Calculated properties

crystal  space group  system  method  remark  result
amorphous indium gallium zinc oxide with an atomic ratio of In:Ga:Zn = 1:4:1  -  O atom (bonded to 1 In and 2 Ga; 2.03 Å from the defect) at an O vacancy (charge +2; the missing O was bonded to 1 In and 2 Ga; nearest metals Ga at 1.7 Å, Ga at 2.1 Å, In at 2.8 Å, Zn at 3.0 Å and Ga at 3.4 Å)  r²SCAN  such values missed their lab check; a learned potential made the glass  ¹⁷O C_Q 4.76 MHz; η_Q 0.59
OH on unpassivated GaAs(110)  -  molecular adsorption, coverage 0.74 nm⁻²  rev-vdW-DF2//r²SCAN+rVV10  the same calculation in r2SCAN+rVV10 missed its lab check  adsorption energy, defined as E(adsorbate/surface) − E(surface) − E(free adsorbate) -2.69 eV
initially unpassivated molybdenum (110) surface with fluorine adsorbed to an areal density of 21.5 atoms/nm²  -  removal of one surface atom as MoF6(g), surface area of 0.84 nm² per cell  RPBE//r²SCAN+rVV10  not checked against measurements; a rebuilt layer, which a real surface needn't reach; an upper bound  E_removal (easiest site found, any ligands from the surface) -0.52 eV
amorphous In-Ga-Zn oxide (In:Ga:Zn = 3:1:1)  -  O atom (bonded to 1 In and 2 Ga; 2.18 Å from the defect) at interstitial H (charge +1; as a hydroxyl; nearest metals In at 2.4 Å, In at 2.5 Å, In at 2.6 Å, Ga at 3.1 Å and In at 3.1 Å)  r²SCAN  such values missed their lab check; a learned potential made the glass  ¹⁷O C_Q 3.80 MHz; η_Q 0.61
gas-phase reaction HfEt3 → HfEt2 + Et  -  -  a collision-limit estimate on ωB97M-V//PBE0-D3(BJ)  not checked against measurements  upper limit of log10 k∞ (k∞ in s⁻¹) at 200 °C -10.6; upper limit of log10 k∞ (k∞ in s⁻¹) at 300 °C -5.4; upper limit of log10 k∞ (k∞ in s⁻¹) at 400 °C -1.7
substitutional Cl at the Al site 4.1 Å below the Al/Co-terminated CoAl(110) surface  -  -  rev-vdW-DF2  this method missed its lab check on pure metals  Cl_Al defect formation energy with chemical potentials fixed by gas-phase HCl minus ½ H₂ for Cl and the elemental solid for Al 5.29 eV
gaseous Co(SiCl3)(CO)2  -  name: dicarbonyl(trichlorosilyl)cobalt  B2GP-PLYP-D3(BJ)//ωB97X-D3(BJ)  not checked against measurements; a ground state's spin is unsure; an electronic state is unsure  vertical electron affinity 1.18 eV
cubic NiAl  Pm-3m  constant hydrostatic P = 4 GPa, tension ∥ [100], other σ_ij relaxed, σ and ε referenced to the state under P alone  r²SCAN  not checked against measurements; in r2SCAN an instability sets in before the peak  theoretical tensile strength, taken at the first true-stress peak 49.2 GPa; engineering strain at the peak of the tensile stress–strain curve 62.5 %
reaction of OH⁻ with Ge(OSiH₃)₂(SiH₃)-SiH₃ in water, breaking the Ge–Si bond (cluster model of native-oxide-covered SiGe)  -  3 additional explicit water molecules, 1 M etchant, associative mechanism  ωB97M-V/C-PCM//B3LYP-D4  this method missed its lab check; rough, as its top isn't a saddle; ωB97M-V's barriers for Ge and SiGe are far above those from measured etch rates  overall free-energy barrier ΔG‡ (25 °C, largest climb from the reactants or any earlier minimum) 74.1 kJ mol⁻¹; log10 k (Eyring, per bond, k in s⁻¹, 25 °C, 1 M etchant) -0.2
4H-SiC(0001), with one OH on each top Si atom  -  ordered monolayer of the silanetriol C18H40O3Si (O-H* + R-Si(OH)3 → O-Si(OH)2R* + H2O, R = octadecyl), surface density 3.49 molecules per nm², 2 in each cell  r²SCAN+rVV10 on rev-vdW-DF2 geometries  not checked against measurements; on the hexagonally stacked one of this polytype's two terraces; the silanes aren't cross-linked; a proton has passed between the heads, so the equation gives their average form  monolayer formation energy per molecule from the uncoated substrate and the vapor (negative values favorable) -1.94 eV
(10-10)-plane 180° domain wall of wz-AlP  -  zigzag IDB*  HSE06 on r²SCAN+rVV10 geometries  not checked against measurements; small changes of the gap are unreliable  theoretical energy band gap (of a single domain, on the supercell's k-mesh) 2.71 eV; theoretical energy band gap (with the walls, on the supercell's k-mesh) 2.67 eV; valence-band edge shift with respect to the single domain 0.01 eV; conduction band offset relative to a single domain -0.02 eV
Al₂O₃ (amorphous, bare surface)  -  surface Al atom (bonded to 4 O; 1.8 Å below the surface's top heavy atom; one of 9 alike)  r²SCAN on r²SCAN+rVV10 geometries  one small patch, and a learned potential made the glass  Bader effective charge of aluminum in the ground state 2.48 e; Bader charge of Al with the core hole (hole charge included) 2.96 e; full span of initial-state Al 2p3/2 XPS shifts within the set of like atoms (highest − lowest) 1.05 eV